Computed values

According to BEEF-vdW, In3AlCd2Se8 in R-3m (remark: doubtful) has a hole eff. mass (directional harmonic avg.) of 0.926 m_e. At the vdW-DF-cx level, Zn4HgSeTe4 in P1 (+0.8% biaxial strain in the (001) plane) shows a hole eff. mass (directional harmonic avg.) of 0.154 m_e. According to LDA, InAlZnS2Te2 in C2 (remark: doubtful) has a hole eff. mass (directional harmonic avg.) of 0.314 m_e. According to GGA-PBEsol, Ga2CS in I-42d (cell parameters taken from Al2CS) has a hole eff. mass (directional harmonic avg.) of 0.334 m_e, a G_Hill of 68.43 GPa, an E_Hill of 174.2 GPa, a stiffness matrix element C11 of 189.4 GPa and a stiffness matrix element C12 of 93.25 GPa. At the GLLB-SC level, HfInNaF6 in P312 (under biaxial strain of +3% in the (10-10) plane, other dimensions fixed) (remark: doubtful) shows a hole eff. mass (directional harmonic avg.) of 3.049 m_e. According to LAK, TaYN2O in P4mm (P = 10 GPa) has a hole eff. mass (directional harmonic avg.) of 0.473 m_e. At the GGA-PBEsol level, Ca2PtO4 in Cmmm (at 12 GPa) (remark: doubtful) shows a hole eff. mass (directional harmonic avg.) of 1.545 m_e. At the rev-vdW-DF2 level, SnZr2S6 in P-3m1 (-1.2% (0001) biaxial strain) shows a hole eff. mass (directional harmonic avg.) of 0.765 m_e, an E_strained − E_unstrained of 3.395 meV per atom and a direction-averaged in-plane stress σip (positive for tension) of -1.944 GPa.